According to PBEsol, LaNi2AsN (space group Cmcm, orthorhombic) ([001]–[010] shear strain: +4.5%) has an average DOS within approximately ±0.2 eV of the Fermi level of 0.701 states/eV per atom, a strain energy per atom of 6.798 meV per atom and a stress in shear of 3.379 GPa.

At the r2SCAN level, V2CrRuN4 (space group P3m1, trigonal) (-3.6% strain applied along the [1-100] axis) shows an average DOS within approximately ±0.2 eV of the Fermi level of 0.572 states/eV per atom, a strain energy per atom of 18.32 meV per atom and a σ (uniaxial, tension positive) of -18.68 GPa.

According to HSE06, Au2GaGe2 (space group Cmc21) has an average DOS within approximately ±0.2 eV of the Fermi level of 0.207 states/eV per atom.

According to r2SCAN, In4NPAs2 (space group P3m1, trigonal) (at a pressure of 2 GPa) has an average DOS within approximately ±0.2 eV of the Fermi level of 0.078 states/eV per atom.

According to PBEsol, NpRh2Si2 (space group I4/mmm, tetragonal) has an average DOS within approximately ±0.2 eV of the Fermi level of 1.903 states/eV per atom, a spin polarization ratio near the Fermi energy of 73.05 % and a maximum spin magnetic moment on a single atom of 3.426 μ_B.

At the HISS level, PtB (space group I41/amd) shows an average DOS within approximately ±0.2 eV of the Fermi level of 0.288 states/eV per atom.

According to r2SCAN, Ti2Cu3 (space group P4/nmm, tetragonal) (+1.2% biaxial strain parallel to (001)) has an average DOS within approximately ±0.2 eV of the Fermi level of 0.341 states/eV per atom, a spin polarization ratio near the Fermi energy of -3.96 %, a maximum spin magnetic moment on a single atom of 0.338 μ_B, a strain energy per atom of 2.689 meV per atom and a half-trace of the in-plane stress tensor (compression negative) of 2.691 GPa.

At the LDA level, Nb5Mn (space group P4/mmm, tetragonal) shows an average DOS within approximately ±0.2 eV of the Fermi level of 0.963 states/eV per atom.

According to LDA, FeRhCu (space group P4/nmm, tetragonal) has an average DOS within approximately ±0.2 eV of the Fermi level of 1.135 states/eV per atom, a spin polarization ratio near the Fermi energy of -6.08 %, a maximum spin magnetic moment on a single atom of 2.164 μ_B, a magneto-crystalline anisotropy energy per atom (positive values indicate an easy axis) of 0.054 meV per atom, a MAE density (easy axis if positive) of 0.713 MJ/m³ and a μ_orb of the most magnetic element of 0.082 μ_B.

According to LDA, vanadium-gallium (V3Ga) (space group P63/mmc, hexagonal) (remark: doubtful: the average over energy may be far from the value at the Fermi level itself, and can even change the other way) has an average DOS within approximately ±0.2 eV of the Fermi level of 1.575 states/eV per atom.

According to PBEsol, Pd2Co3Pt2Ni (space group I-4m2, tetragonal) (lattice fixed to that of Fe2Co3Pt2Ni) has an average DOS within approximately ±0.2 eV of the Fermi level of 1.062 states/eV per atom, a spin polarization ratio near the Fermi energy of -57.30 % and a maximum spin magnetic moment on a single atom of 1.817 μ_B.

According to LDA, Co2AlSi2 (space group P-3m1, trigonal) has an average DOS within approximately ±0.2 eV of the Fermi level of 0.282 states/eV per atom, a Hill shear modulus of 111.7 GPa, a Hill Young's modulus E_H of 282.6 GPa, a C11 of 347.8 GPa, a C12 of 103.8 GPa and a C13 of 117.6 GPa.

At the r²SCAN+rVV10 level, Ni7Sn (space group P-6m2, hexagonal) (-3.6% biaxial strain parallel to (0001)) shows an average DOS within approximately ±0.2 eV of the Fermi level of 1.111 states/eV per atom, a spin polarization ratio near the Fermi energy of -62.91 % and a maximum spin magnetic moment on a single atom of 0.683 μ_B.

At the LDA level, Ti2CoAu (space group P4/mmm, tetragonal) shows an average DOS within approximately ±0.2 eV of the Fermi level of 1.388 states/eV per atom, an average v_F of 2.580 10⁵ m/s and a maximum spin magnetic moment on a single atom of 0.002 μ_B.

According to PBEsol, FeZnPb2O6 (space group R3, rhombohedral) (+3% strain applied along the [0001] axis) has an average DOS within approximately ±0.2 eV of the Fermi level of 0.269 states/eV per atom, a spin polarization ratio near the Fermi energy of -22.69 % and a maximum spin magnetic moment on a single atom of 3.620 μ_B.

At the LDA level, Na2Cu3O4 (space group Immm, orthorhombic) shows an average DOS within approximately ±0.2 eV of the Fermi level of 0.547 states/eV per atom.

At the MS2 level, V2Cr2C3 (space group C2/m, monoclinic) shows an average DOS within approximately ±0.2 eV of the Fermi level of 0.644 states/eV per atom.

According to WC, Fe3Pd3Pt2Ni2 (space group Pm, monoclinic) has an average DOS within approximately ±0.2 eV of the Fermi level of 0.920 states/eV per atom, a spin polarization ratio near the Fermi energy of -57.01 % and a maximum spin magnetic moment on a single atom of 3.085 μ_B.

At the AM05 level, tantalum monoboride (TaB) (space group Fm-3m, cubic) (lattice fixed to that of TaC) shows an average DOS within approximately ±0.2 eV of the Fermi level of 0.170 states/eV per atom, an average v_F of 6.862 10⁵ m/s, a Hill shear modulus of 217.9 GPa, a Hill Young's modulus E_H of 546.2 GPa, a C11 of 853.8 GPa and a C12 of 126.9 GPa.

At the HSE06 level, ordered SrMg0.5Cd1.5 (space group Cm, monoclinic) shows an average DOS within approximately ±0.2 eV of the Fermi level of 0.560 states/eV per atom.

At the HSE06 level, TiCu2 (space group Cmcm, orthorhombic) shows an average DOS within approximately ±0.2 eV of the Fermi level of 0.182 states/eV per atom.

At the r2SCAN level, LaPtGa3 (space group I4mm, tetragonal) shows an average DOS within approximately ±0.2 eV of the Fermi level of 0.428 states/eV per atom.

At the r²SCAN+SOC level, W5Al2CN2 (space group R-3m, rhombohedral) shows an average DOS within approximately ±0.2 eV of the Fermi level of 0.590 states/eV per atom.

According to PBEsol, hexagonal niobium diboride (+3.6% biaxial strain parallel to (10-10), zero out-of-plane strain) has an average DOS within approximately ±0.2 eV of the Fermi level of 0.383 states/eV per atom, an average v_F of 7.494 10⁵ m/s, a strain energy per atom of 49.03 meV per atom and a half-trace of the in-plane stress tensor (compression negative) of 22.25 GPa.